According to MACE-MPA-0 (machine-learned potential), Li4ZnCd3As4 (P-43m) has a V/N of 20 Å3/atom. According to DFT (PBEsol), a two-dimensional crystal of Bi2GeTe4 (remark: doubtful) has an ionisation energy of 5.2 eV. According to HSEsol, AlGaIn2O6 (R3) has a calculated lowest direct bandgap of 3.486 eV. According to PET-OMAD-S (machine-learned potential), Ge5Pb3 (Pm) has a lowest q = 0 optical phonon frequency ν_opt (minus sign if imaginary) of 31.19 1/cm. At the DFT (r2SCAN) level, Br5ClRb6 (C2/m) shows a min. Rb–1NN distance of 3.496 Å and a maximum distance from Rb to its first-shell neighbors of 4.158 Å. At the Stillinger-Weber (force field) level, Zn6S3SeTe2 (P3m1) shows a Voigt–Reuss–Hill shear modulus of 35.44 GPa, a Young's modulus (Voigt–Reuss–Hill average) of 95.07 GPa, an elastic stiffness constant C11 of 175.9 GPa, an elastic stiffness constant C12 of 89.10 GPa, an elastic stiffness constant C13 of 66.23 GPa and an elastic stiffness constant C33 of 125.4 GPa. According to DFT-LDA, C3Si2Sn (I-4m2) (+2.4% biaxial (001) strain at constant perpendicular cell length) has an orientationally averaged effective hole mass (harmonic average) of 0.459 m₀, an elastic strain energy of 18.62 meV/atom and an average in-plane normal stress (+ tensile, − compressive) of 10.21 GPa. At the DFT (PBEsol) level, ordered Sn0.625Ge0.375 (Cm) (+1% uniaxial deformation along [010]) shows a V/N of 30 Å3/atom.